DFT results

| crystal | case | theory | work function [eV] |
|---|---|---|---|
| ordered In₀.₂₅Al₀.₇₅ | thin (0001)-oriented layer, thickness ≈ 8 Å | DFT-PBEsol | 3.9 |
| Pd | (111) film, about 13 Å thick, with Pt for the outermost Pd | DFT-PBEsol | 5.9 |